Simulation summary

w-AlN, N-on-Al antisite defect (NAl), defect charge +3, Cs point symmetry / RPBE at r2SCAN's lattice / ⟨d(N–N)⟩ over 3 N neighbors of the defect N: 1.378 Å